DFT results

v2-sregTM run on trigonal C5MoSi2Ta2 [P3m1, no. 156] finished: density of states within about 0.4 eV of the Fermi energy = 0.425 states/eV per atom
r2SCAN meta-GGA run on tetragonal Ag2BaInSe4 (100) surface [I-42m, no. 121], 3.6 Å film finished: specific surface energy = 0.4 J/m²
DFT (PBEsol) run on Sc5AgSe8 [F-43m] finished: directional harmonic mean hole mass ⟨1/m_h*⟩⁻¹ = 0.609 mₑ
HSE06 hybrid DFT run on triclinic Al2HgSeTe3 [P1, no. 1], neutral tellurium vacancy (site 1 of 3), 35-atom cell finished: calculated largest gap near E_F = 1.939 eV, calculated highest occupied to lowest unoccupied eigenvalue gap = 1.939 eV
r2SCAN meta-GGA run on orthorhombic BrCl3Cs4 [Cmmm, no. 65], selenium substituting for chlorine (site 2 of 2), 1 in 12 finished: energy of substitution = 3.2 eV
HSE06 hybrid DFT run on trigonal Al6Cu2NiPt [P3m1, no. 156], silicon substituting for aluminum (site 6 of 6), 1 in 24 finished: density of states within about 0.4 eV of the Fermi energy = 0.155 states/eV per atom
r2SCAN+D3(BJ) run on monoclinic MoReS2Se2 [Pm, no. 6] finished: volume = 19 Å³ per atom
DFT (PBEsol) run on rhombohedral CaGa2O6Sn [R-3, no. 148] finished: elastic tensor component C44 = 36.82 GPa, highest Γ-point phonon frequency of the simulation cell = 592.6 cm⁻¹, Voigt-Reuss-Hill Poisson ratio ν_VRH = 0.278, polycrystalline P-wave velocity = 6.182 km/s, transverse sound velocity v_t of the polycrystalline aggregate = 3.427 km/s, θ_D from elastic constants = 484.3 K
BEEF-vdW run on orthorhombic CGaTi3 [Cmmm, no. 65], neutral carbon vacancy, 30-atom cell, from the pure elements (remark: doubtful: it includes the strain energy of another functional's geometry) finished: formation energy = 2.2 eV
PBEsol+DMFT run on YNi4As2 [P42/mnm], (001) surface, 3.7 Å film finished: long-time d-shell moment in the paramagnet (maximum over sites) = 0.167 μB, largest equal-time local magnetic moment of any d shell = 1.003 μB, quasiparticle mass enhancement = 1.644
GW (G₀W₀@HSE06) run on lithium niobite (LiNbO2), sodium substituting for lithium, 25% Na finished: calculated highest occupied to lowest unoccupied eigenvalue gap = 2.595 eV
WC run on hexagonal N2NbZr [P6_3mc, no. 186], neutral zirconium antisite on the niobium site, 32-atom cell, from the pure elements (remark: doubtful: it includes the strain energy of another functional's geometry) finished: formation energy = -1.4 eV
r2SCAN meta-GGA run on FeCoNi, (001) film, about 11 Å thick (on the ordered crystal's own axes), with Cu for the outermost Fe finished: WF = 4.4 eV
r2SCAN+rVV10 run on hexagonal Co3Zn [P-6m2, no. 187], neutral zinc vacancy, 36-atom cell finished: density of states within about 0.4 eV of the Fermi energy = 0.800 states/eV per atom, degree of spin polarisation around E_F = -60.01 %, largest local magnetic moment (spin contribution) = 1.925 μB
HSE06 hybrid DFT run on monoclinic C7Nb3Ta2Ti2 [Cm, no. 8], neutral carbon vacancy (site 3 of 7), 42-atom cell finished: density of states within about 0.4 eV of the Fermi energy = 0.262 states/eV per atom
HSE06 hybrid DFT run on In5NP2Sb2 [R3m], (11-20) surface, 8.4 Å film finished: ionization potential (IP) = 5.2 eV
mBEEF run on CrCo3, (0001) film, about 8 Å thick (remark: doubtful) finished: density of states within about 0.2 eV of the Fermi energy = 0.832 states/eV per atom, degree of spin polarisation around E_F = -51.55 %, largest local magnetic moment (spin contribution) = 2.737 μB
DFT (PBEsol) run on orthorhombic NiPd2 (110) surface [Immm, no. 71], 10.8 Å film finished: specific surface energy = 1.8 J/m²
r2SCAN-L run on orthorhombic O8V3W [Immm, no. 71] finished: density of states within about 0.4 eV of the Fermi energy = 0.416 states/eV per atom, degree of spin polarisation around E_F = 96.14 %, largest local magnetic moment (spin contribution) = 1.640 μB
TASK run on high-pressure clinoenstatite (MgO3Si), niobium substituting for silicon, 1 in 8 finished: total spin magnetic moment of the cell = 0.997 μB, largest local magnetic moment (spin contribution) = 0.816 μB
r2SCAN meta-GGA run on Y5Co2Si [Fmmm], La substituting for Y (5-fold site), 1 in 20 finished: density of states within about 0.4 eV of the Fermi energy = 0.894 states/eV per atom
HSE06 hybrid DFT run on S3Se3TiZr2, tin substituting for zirconium (next to 3 S and 3 Se) in a sheet, 1 in 6 finished: ionization potential (IP) = 6.4 eV
r2SCAN meta-GGA run on magnetite (Fe3O4) [Fd-3m, no. 227], zirconium substituting for iron (4-fold site), 1 in 12 finished: cell length a = 8.502 angstrom, average nearest-neighbor distance at the 4-coordinate dopant site = 1.980 angstrom, per-atom volume change ΔV/V_0 = 1.835 %
HSE06 hybrid DFT run on Al3Fe4, (001) surface slab, about 10 Å thick ({100} on the underlying cubic axes), with In for the outermost Al finished: calculated bandgap energy = 0.0 eV